Simulation summary

Formula & Symmetry & Theory & Remark & Result \\
\hline
NbPtGe & #186 & r2SCAN & - & enthalpy of formation -0.5 eV per atom \\
WNbC$_2$ & #25 & LDA & - & DOS within ~0.2 eV of E$_F$ 0.610 states/eV per atom; mean magnitude of the group velocity on the Fermi surface 3.725 10⁵ m/s \\
K2LiF3 & C2/c & PBEsol & doubtful & m$_h$* (harmonic average over directions) 2.467 m₀ \\
Ta$_3$MoZn$_2$C$_2$ & #156 & MACE-MPA-0 (machine-learned potential) & - & wavenumber of the lowest-lying optical phonon at the Brillouin zone centre (negative if imaginary) 55.08 cm-1 \\